## Li5TiP3 (P-1), neutral titanium vacancy (VTi), 36-site supercell, all Δμ = 0 relative to the elemental phases
PET-OMat-S+D3(BJ) (machine-learned potential) results
formation energy: 6.21 eV

## hexagonal GeSb4Te7 (P-3m1), neutral germanium antisite on the antimony site (GeSb) (site 1 of 2), 36-site supercell, all Δμ = 0 relative to the elemental phases
r2SCAN+rVV10 results
formation energy: 0.40 eV

## WSSe (P-3m1), neutral selenium vacancy (VSe), 24-site supercell, all Δμ = 0 relative to the elemental phases
PBE results
remark: doubtful: it includes the strain energy of another functional's geometry
formation energy: 2.42 eV

## Ga4NP3 (P-4m2), neutral phosphorus self-interstitial (P_i), 32-site supercell, all Δμ = 0 relative to the elemental phases
PBEsol results
remark: doubtful: it includes the strain energy of another functional's geometry
formation energy: 1.65 eV

## beta-Li3PO4, neutral phosphorus vacancy (VP), 32-site supercell, all Δμ = 0 relative to the elemental phases
revPBE+D3(BJ) results
remark: doubtful: it includes the strain energy of another functional's geometry
formation energy: 16.47 eV

## tetragonal AgInSe2, neutral copper in an interstitial position (Cu_i), 32-site supercell, all Δμ = 0 relative to the elemental phases
PW91 results
remark: doubtful: it includes the strain energy of another functional's geometry
formation energy: 1.40 eV

## AgCuIn2S4 (I-4), neutral silver antisite on the copper site (AgCu), 32-site supercell, all Δμ = 0 relative to the elemental phases
PBE+D3(BJ) results
remark: doubtful: it includes the strain energy of another functional's geometry
formation energy: 0.25 eV

## TiNbB2 (Amm2), neutral H interstitial, 28-atom cell, from the pure elements
PBEsol results
formation energy: -0.36 eV

## Ta2WMoP4 (Amm2), neutral Ta vacancy (site 1 of 2), 24-atom cell, from the pure elements
r2SCAN+SOC results
remark: doubtful: it includes the strain energy of another functional's geometry
formation energy: 3.45 eV

## Ga6Se3Te2S, neutral selenium vacancy (VSe) (site 2 of 2) in a sheet, 36-site supercell, all Δμ = 0 relative to the elemental phases
PET-OMat-S+D3(BJ) (machine-learned potential) results
formation energy: 2.78 eV

## BiIn3O6 (R3), neutral indium vacancy (VIn) (site 3 of 3), 30-site supercell, all Δμ = 0 relative to the elemental phases
PET-OMat-S (machine-learned potential) results
formation energy: 5.08 eV

## MgLuIn3Ga3 (P-4m2), neutral magnesium antisite on the lutetium site (MgLu), 32-site supercell, all Δμ = 0 relative to the elemental phases
PBE+D4 results
remark: doubtful: it includes the strain energy of another functional's geometry
formation energy: 1.38 eV

## InGaSSe (P3m1), neutral indium self-interstitial (In_i), 32-site supercell, all Δμ = 0 relative to the elemental phases
PBE+D3 results
remark: doubtful: it includes the strain energy of another functional's geometry
formation energy: 1.54 eV

## NiCu2Al (F-43m), neutral copper vacancy (VCu) (next to 4 Cu and 4 Ni), 32-site supercell, all Δμ = 0 relative to the elemental phases
r²SCAN results
remark: doubtful: it includes the strain energy of another functional's geometry
formation energy: 1.25 eV

## TaNb4N5 (P-6m2), neutral nitrogen vacancy (VN) (site 2 of 3), 40-site supercell, all Δμ = 0 relative to the elemental phases
PBE results
formation energy: 4.40 eV

## Mg2CdZn3Se6 (P3m1), neutral Mg vacancy (site 1 of 2), 36-atom cell, from the pure elements
PBEsol results
formation energy: 4.83 eV

## Ta3CN2 (R32), neutral nitrogen vacancy (VN), 24-site supercell, all Δμ = 0 relative to the elemental phases
PBEsol results
formation energy: 4.07 eV

## B2 NiAl (Pm-3m), neutral Ni-on-Al antisite, 32-atom cell, Ni-rich
r²SCAN results
formation energy: -0.16 eV

## ZrMoN2 (P-6m2), neutral zirconium vacancy (VZr), 36-site supercell, all Δμ = 0 relative to the elemental phases
PET-MAD-S 1.6 (machine-learned potential) results
formation energy: 1.16 eV

## BaPbS2O8 (Pmc21), neutral S vacancy (site 2 of 2), 24-atom cell, from the pure elements
SCAN results
remark: doubtful: it includes the strain energy of another functional's geometry
formation energy: 9.54 eV

## In4Se3S (P3m1), neutral indium self-interstitial (In_i), 32-site supercell, all Δμ = 0 relative to the elemental phases
PBE+D3(BJ) results
formation energy: 1.41 eV

## TiNbCN (P4/mmm), neutral C vacancy, 32-atom cell, from the pure elements
PBE results
formation energy: 0.27 eV

## BiSbTe3, neutral bismuth antisite on the tellurium site (BiTe) (next to 1 Bi and 2 Sb) in a sheet, 20-site supercell, all Δμ = 0 relative to the elemental phases
PBEsol results
remark: doubtful: it includes the strain energy of another functional's geometry
formation energy: 0.96 eV

## In4Te5S (Cm), neutral hydrogen in an interstitial position (H_i), 30-site supercell, all Δμ = 0 relative to the elemental phases
PBE results
remark: doubtful: it includes the strain energy of another functional's geometry
formation energy: 0.15 eV

## AlF3 (Pm-3m), neutral Al vacancy, 32-atom cell, Al-rich
r²SCAN results
remark: doubtful: it includes the strain energy of another functional's geometry
formation energy: 19.67 eV

## half-Heusler YPdSb, neutral palladium self-interstitial (Pd_i), 24-site supercell, all Δμ = 0 relative to the elemental phases
MACE-MPA-0 (machine-learned potential) results
formation energy: 0.34 eV

## Si5C3Ge2 (C2), neutral carbon vacancy (VC) (site 1 of 2), 30-site supercell, all Δμ = 0 relative to the elemental phases
PBE results
remark: doubtful: it includes the strain energy of another functional's geometry
formation energy: 2.15 eV

## TiNb2MoSi8 (C222), neutral silicon vacancy (VSi) (next to 1 Mo, 2 Nb, 9 Si and 2 Ti), 24-site supercell, all Δμ = 0 relative to the elemental phases
PET-OMAD-S (machine-learned potential) results
formation energy: 1.92 eV

## Ga5Al3Se8 (P3m1), neutral Se vacancy (site 6 of 8), 48-atom cell, from the pure elements
PBE+D4 results
remark: doubtful: it includes the strain energy of another functional's geometry
formation energy: 2.84 eV

## B1 SrSe, neutral strontium vacancy (VSr), Se-rich case, periodic cell with 32 atoms
PBE+D3(BJ) results
remark: doubtful: it includes the strain energy of another functional's geometry
formation energy: 2.94 eV

## AgAuO (Cmme), neutral oxygen vacancy (VO), 24-site supercell, all Δμ = 0 relative to the elemental phases
r²SCAN results
formation energy: 0.77 eV

## TiP (P63/mmc), neutral H interstitial, 32-atom cell, P-rich
PBE results
remark: doubtful: it includes the strain energy of another functional's geometry
formation energy: 0.82 eV